Calculated properties

r²SCAN gives a neutral native vanadium interstitial in RbCaVCl6 (space group P312) (supercell of 27 atoms) a M_tot per cell of 11 μ_B and a maximum local spin moment of 2.639 μ_B.
rev-vdW-DF2 gives CuAl2AsSe2 (space group I-4m2) a calculated electronic band gap of 0.73 eV.
HSE12s gives a SrMgPd4Sn2(11-20) slab (space group R-3m) (11.3-Å-thick slab) a vacuum work function of 3.89 eV.
LDA predicts that a SrLaSi4(100) slab (space group I-4m2) (8.7-Å-thick slab) (remark: doubtful: it includes the strain energy of another functional's geometry) has a surface formation energy of 1.10 J/m2.
r2SCAN+SOC predicts that the (001) surface of NbPtGe (space group Pnma) (11.2 Å film) has a DOS near E_F (about ±0.2 eV) of 0.593 states/eV per atom.
r²SCAN predicts that Cl on the Te site (next to 3 In) in AgIn5Te8 (space group P-42m) (1 of 16 replaced) has a substitution energy E_sub of 0.03 eV.
HSE06 gives Cd3Zn2HgO6 (space group C2/m) a calculated electronic band gap of 0.45 eV.
r²SCAN predicts that Sb substituting for Bi in Mg4Ag5Bi (space group P4/mmm) (1 in 4) (remark: doubtful) has a DOS near E_F (about ±0.4 eV) of 0.249 states/eV per atom.
PBEsol gives a neutral O vacancy (next to 1 Bi) in Gd6BiO12 (space group R-3) (38-atom cell) an average outward displacement of the defect's nearest neighbors of 0.184 Å and a largest displacement of a host atom of 0.250 Å.
PBEsol predicts that a Fe5Co3PdNi(110) slab (space group P4mm) (3.8-Å-thick slab) has an average nearest-neighbor distance of 2.367 Å, a distance between the top and bottom atomic planes of the slab of 2.087 Å and a minimum nearest-neighbour distance of 2.301 Å.
r²SCAN gives SrBa2PbTe4 (space group P2/m) an average volume per atom of 40.1 Å³/atom.
r²SCAN predicts that a neutral native Re interstitial in Re2SeTe3 (space group P-1) (supercell of 36 atoms) has a M_tot per cell of 0.997 μ_B and a maximum local spin moment of 0.586 μ_B.
PBEsol predicts that an inverse Heusler Mn2CoSb(110) slab (4.2-Å-thick slab) has an average nearest-neighbor distance of 2.540 Å, a distance between the top and bottom atomic planes of the slab of 3.160 Å and a minimum nearest-neighbour distance of 2.486 Å.
HSE06 gives a neutral vacancy on the La sublattice in LaPt2ZnSi (space group P4/nmm) (supercell size: 30 atoms, reference: pure elements) (remark: doubtful: it includes the strain energy of another functional's geometry) a formation enthalpy of 4.19 eV.
HSE06 predicts that the (010) surface of CuCdAlS3 (space group Cm) (3.8 Å film) has an average nearest-neighbor distance of 2.238 Å, a distance between the top and bottom atomic planes of the slab of 2.710 Å and a minimum nearest-neighbour distance of 2.173 Å.
HSE06+D3(BJ) gives I substituting for Cl (2-fold site) in WCl3Br (space group C2/m) (2.78% I) a calculated widest DOS gap near the Fermi level E_F of 0.990 eV and a calculated gap between the highest occupied and lowest unoccupied levels of 0.990 eV.
In experiments on undoped Ba5Nb4O15 (layered perovskite, P-3m1), the band gap is 3.85 eV. PBEsol gives Ir on the Nb site (6-fold site) in Ba5Nb4O15 (space group P-3m1) (1 of 4 replaced) a calculated widest DOS gap near the Fermi level E_F of 1.839 eV and a calculated gap between the highest occupied and lowest unoccupied levels of 0.000 eV.
r²SCAN gives Nb on the Hf site in Hf2S (space group P63/mmc) (1 of 16 replaced) an a of 3.362 Å, a c of 11.70 Å, a mean dopant–neighbour distance over the 3 closest atoms of 2.560 Å and a change in average atomic volume of -0.839 %.
MACE-MPA-0 (machine-learned potential) predicts that P on the Be site in B3 BeSe (1 of 27 replaced) has a substitution energy E_sub of 4.19 eV.
r²SCAN gives a neutral native C interstitial in Hf4BC3 (space group Pm-3m) (supercell of 32 atoms) a DOS near E_F (about ±0.4 eV) of 0.182 states/eV per atom.
rev-vdW-DF2 gives a two-dimensional (2D) nanosheet of ZnSnO3 (space group R3m) (2 monolayers) (remark: doubtful) a vacuum work function of 5.62 eV.
HSE06 predicts that Zn5SSe3Te (space group Cm) has a calculated widest DOS gap near the Fermi level E_F of 1.362 eV and a calculated gap between the highest occupied and lowest unoccupied levels of 1.362 eV.
HSE06 predicts that Pt on the Rh site in IrRhZnAl (space group F-43m) (1 of 8 replaced) has a DOS near E_F (about ±0.4 eV) of 0.204 states/eV per atom.
TPSS gives a neutral vacancy on the Al sublattice (site 2 of 2) in ZnAl4O7 (space group C2/c) (supercell size: 48 atoms, reference: pure elements) (remark: doubtful: it includes the strain energy of another functional's geometry) a formation enthalpy of 12.55 eV.
HSE12 predicts that Ta4Cr3C7 (space group R3) has a DOS near E_F (about ±0.4 eV) of 0.090 states/eV per atom, an electron spin polarization in an energy window around E_F of -73.75 % and a maximum local spin moment of 2.608 μ_B.
HSE12 predicts that Sn4Ge4AsO15 (space group Imm2) has a maximum local spin moment of 0.474 μ_B.
PBEsol predicts that Ag2CuSiS4 (space group I-4) has a DOS near E_F (about ±0.4 eV) of 0.540 states/eV per atom.
MS0 predicts that a Li2RaGeSe4(100) slab (space group I-42m) (3.5-Å-thick slab) has an E_vac − E_VBM of 5.70 eV.
r²SCAN gives a neutral Al vacancy in Sc3CoAl3Sn2 (space group P31m) (27-atom cell, from the pure elements) a formation enthalpy of 1.98 eV.
r²SCAN gives the (101) surface of MoFe4 (space group I4/m) (7.9 Å film) (remark: doubtful) an average nearest-neighbor distance of 2.431 Å, a distance between the top and bottom atomic planes of the slab of 7.181 Å and a minimum nearest-neighbour distance of 2.369 Å.
r²SCAN gives the (110) surface of RuCo2GeSi2 (space group P4mm) (8.1 Å film) (remark: doubtful) a surface formation energy of 1.12 J/m2.
PBEsol gives a HfTi2SiC4(11-20) slab (space group P3m1) (6.7-Å-thick slab) a conduction band minimum below the vacuum level of 3.26 eV.